DFT results

Li2CdCoN2 in Cm, monoclinic by HSE06 hybrid DFT (remark: doubtful: a missing or small moment may come from starting with too little spin, or none) -> mean density of states in a window of roughly ±0.4 eV centred on E_F 0.253 states/eV per atom